DFT results

When a single N-for-O substitution in amorphous-phase InGaZnO4 (charge +1, as N bonded to an O, with O bonded to Ga at 2.04 Å, In at 2.22 Å, In at 2.58 Å, and N bonded to Ga at 1.89 Å, Zn at 2.05 Å, In at 2.14 Å) is calculated with DFT-r2SCAN (remark: a learned potential made the glass), the O-N bond length is 1.524 Å, the highest harmonic wavenumber of the defect's atoms, with the host held is 787 cm-1, the Bader charge of that O is -0.90 e and the Bader charge of that N is -0.90 e.